Simulation summary

Calculations on ThSi (Pnma) with r²SCAN yield a mean Bader charge (Th) of 1.33 e and a mean Bader charge (Si) of -1.33 e.

Calculations on MgFeV(P2O7)2 (P1) with r2SCAN+U yield a mean Bader charge (Mg) of 1.78 e, a mean Bader charge (Fe) of 2.07 e, a mean Bader charge (V) of 2.07 e, a mean Bader charge (P) of 3.89 e and a mean Bader charge (O) of -1.53 e.

With r²SCAN, we obtain for SrMg2Au2Ga2 (R-3m) a mean Bader charge (Sr) of 1.42 e, a mean Bader charge (Mg) of 1.55 e, a mean Bader charge (Au) of -2.09 e and a mean Bader charge (Ga) of -0.17 e.

Calculations on C16H28CuN4O14 (P-1) with r2SCAN+rVV10 yield a mean Bader charge (N) of -1.26 e, a mean Bader charge (H) of 0.42 e, a mean Bader charge (Cu) of 1.24 e, a mean Bader charge (C) of 0.61 e and a mean Bader charge (O) of -1.27 e.

With r2SCAN+rVV10, we obtain for Cs2SiTeSeS (C2/m) a mean Bader charge (Cs) of 0.80 e, a mean Bader charge (Si) of 2.05 e, a mean Bader charge (Te) of -0.91 e, a mean Bader charge (Se) of -1.31 e and a mean Bader charge (S) of -1.42 e.

With r2SCAN+U+rVV10, we obtain for Al2TiI4Br4 (C2/m) a mean Bader charge (Al) of 2.28 e, a mean Bader charge (Ti) of 1.40 e, a mean Bader charge (I) of -0.70 e and a mean Bader charge (Br) of -0.79 e.

With r²SCAN, we obtain for Nb3W2Mo (Cmmm) a mean Bader charge (Nb) of 0.65 e, a mean Bader charge (W) of -0.73 e and a mean Bader charge (Mo) of -0.48 e.

Calculations on Bi3ScS6 (R-3) with r2SCAN+rVV10 yield a mean Bader charge (Bi) of 1.43 e, a mean Bader charge (Sc) of 1.87 e and a mean Bader charge (S) of -1.03 e.

Calculations on Pt4B (R-3m) with r²SCAN yield a mean Bader charge (Pt) of -0.14 e and a mean Bader charge (B) of 0.55 e.

Calculations on KTP-type rubidium titanyl arsenate with r²SCAN yield a mean Bader charge (Rb) of 0.89 e, a mean Bader charge (Ti) of 2.38 e, a mean Bader charge (As) of 2.84 e and a mean Bader charge (O) of -1.22 e.

Calculations on Ag5Zn2In2 (P-1) with r²SCAN yield a mean Bader charge (Ag) of -0.19 e, a mean Bader charge (Zn) of 0.24 e and a mean Bader charge (In) of 0.23 e.

Calculations on Sc2PdGa3 (Fmmm) with r²SCAN yield a mean Bader charge (Sc) of 1.54 e, a mean Bader charge (Pd) of -1.30 e and a mean Bader charge (Ga) of -0.59 e.

With r²SCAN, we obtain for Ba3Cu2In9 (Immm) a mean Bader charge (Ba) of 1.18 e, a mean Bader charge (Cu) of -0.33 e and a mean Bader charge (In) of -0.32 e.

With r²SCAN, we obtain for Mo3PdPtN (P213) a mean Bader charge (Mo) of 1.01 e, a mean Bader charge (Pd) of -0.53 e, a mean Bader charge (Pt) of -1.00 e and a mean Bader charge (N) of -1.49 e.

With r²SCAN, we obtain for TlZrF5 (P21/c) a mean Bader charge (Tl) of 0.91 e, a mean Bader charge (Zr) of 2.90 e and a mean Bader charge (F) of -0.76 e.

With r²SCAN, we obtain for SrPdSnGe2 (I4mm) a mean Bader charge (Sr) of 1.42 e, a mean Bader charge (Pd) of -0.77 e, a mean Bader charge (Sn) of -0.15 e and a mean Bader charge (Ge) of -0.25 e.

Calculations on LaMnPoO6 (C2/c) with r2SCAN+U yield a mean Bader charge (La) of 2.30 e, a mean Bader charge (Mn) of 1.85 e, a mean Bader charge (Po) of 2.99 e and a mean Bader charge (O) of -1.19 e.

With r2SCAN+rVV10, we obtain for Ba2ZnHfTe5 (Cmc21) a mean Bader charge (Ba) of 1.40 e, a mean Bader charge (Zn) of 0.56 e, a mean Bader charge (Hf) of 1.89 e and a mean Bader charge (Te) of -1.05 e.

With r²SCAN, we obtain for TiVCu4Zn2 (P4/mmm) a mean Bader charge (Ti) of 1.37 e, a mean Bader charge (V) of 1.03 e, a mean Bader charge (Cu) of -0.58 e and a mean Bader charge (Zn) of -0.05 e.

Calculations on BaScS2F (P4/mmm) with r²SCAN yield a mean Bader charge (Ba) of 1.53 e, a mean Bader charge (Sc) of 2.00 e, a mean Bader charge (S) of -1.35 e and a mean Bader charge (F) of -0.82 e.

With r²SCAN, we obtain for P2TeO7 (P-1) a mean Bader charge (P) of 3.88 e, a mean Bader charge (Te) of 2.68 e and a mean Bader charge (O) of -1.49 e.

Calculations on La2Pd4Si3P (P4mm) with r²SCAN yield a mean Bader charge (La) of 1.60 e, a mean Bader charge (Pd) of -0.63 e, a mean Bader charge (Si) of 0.10 e and a mean Bader charge (P) of -1.00 e.

Calculations on ScZrCoCu (F-43m) with r²SCAN yield a mean Bader charge (Sc) of 1.48 e, a mean Bader charge (Zr) of 1.29 e, a mean Bader charge (Co) of -1.47 e and a mean Bader charge (Cu) of -1.30 e.

Calculations on BaPd2Ag10 (Fmmm) with r²SCAN yield a mean Bader charge (Ba) of 1.32 e, a mean Bader charge (Pd) of -0.33 e and a mean Bader charge (Ag) of -0.07 e.